C14H10MnN6Ni [C2/m, monoclinic] | r2SCAN with spin–orbit coupling | magnetocrystalline anisotropy energy per unit volume: 0.0012 MJ/m³ | MAE: 0.0029 meV per magnetic atom
MoCrGaC [P-6m2] | r2SCAN with spin–orbit coupling | magnetocrystalline anisotropy energy per unit volume: -0.38 MJ/m³ | MAE: -0.12 meV per magnetic atom
GdCd4O(BO3)3 [Cm, monoclinic] | r2SCAN with spin–orbit coupling | magnetocrystalline anisotropy energy per unit volume: 0.096 MJ/m³ | MAE: 0.13 meV per magnetic atom
LaCoNi [Imma, orthorhombic] | r2SCAN with spin–orbit coupling | magnetocrystalline anisotropy energy per unit volume: 0.35 MJ/m³ | MAE: 0.11 meV per magnetic atom